{"compound": "cubic K-Bi compound KBi2", "space_group": "Fd-3m, #227", "method": "r2SCAN meta-GGA", "volume [Å³/atom]": 36.2}
{"compound": "rhombohedral Pt-Ni-Al compound Pt3NiAl4", "space_group": "R3, #146", "system": "(0001) in-plane biaxial strain of +0.5%", "method": "EAM (force field)", "lowest zone-center optical phonon frequency (negative if imaginary) [cm-1]": 51.76}
{"compound": "orthorhombic ordered Ge0.5Si0.5O2", "space_group": "Cmmm, #65", "system": "uniaxial [100] strain of +1.5%, laterally clamped", "method": "DFT (PBEsol)", "calculated energy band gap [eV]": 2.89}
{"compound": "orthorhombic WTiC (tungsten titanium carbide)", "space_group": "Pna21, #33", "system": "lattice fixed to that of WMoC", "method": "r2SCAN meta-GGA", "mean nearest-neighbour distance [Å]": 2.101, "average Ti-site bond length (3 nearest neighbors) [Å]": 2.120}